Simulation summary

Task: estimate the r2SCAN shifted to the HSE06 gap result for Tl3B3Se10 (P-1).
Answer: refractive index at 589 nm (at 49° from b) 2.84, refractive index at 589 nm (at 27° from a) 2.87 and refractive index at 589 nm (at 42° from c) 3.22

Task: estimate the r2SCAN shifted to the HSE06 gap result for MoLa2O6 (I4_1/acd).
Answer: refractive index at 589 nm (across c) 2.11 and refractive index at 589 nm (along c) 2.19

Task: estimate the r2SCAN+U+rVV10 shifted to the HSE06 gap result for NiTlAsBr6 (P312).
Answer: refractive index at 589 nm (across c) 2.40 and refractive index at 589 nm (along c) 2.39

Q: What does r2SCAN shifted to the HSE06 gap give for Na2PbC2O6 (R-3)?
A: The refractive index at 589 nm (across c) is 1.82 and the refractive index at 589 nm (along c) is 1.66.

Task: estimate the r2SCAN+rVV10 shifted to the HSE06 gap result for CeK2Se3 (C2/m).
Answer: refractive index at 589 nm (perpendicular to the ab plane) 2.61, refractive index at 589 nm (along b) 3.27 and refractive index at 589 nm (along a) 3.31

Task: estimate the r2SCAN+rVV10 shifted to the HSE06 gap result for TmHo2Tl3Se6 (C2/m).
Answer: refractive index at 589 nm (along a) 2.94, refractive index at 589 nm (along b) 2.94 and refractive index at 589 nm (perpendicular to the ab plane) 3.08

Task: estimate the r2SCAN+rVV10 shifted to the HSE06 gap result for Ag4BrCl2F (Pmn2_1).
Answer: refractive index at 589 nm (along a) 2.13, refractive index at 589 nm (along b) 2.21 and refractive index at 589 nm (along c) 2.18

Task: estimate the r2SCAN+U shifted to the HSE06 gap result for MoGd2LiO6 (C2/m).
Answer: refractive index at 589 nm (along b) 2.31, refractive index at 589 nm (at 10° from c) 2.31 and refractive index at 589 nm (at 24° from a) 2.41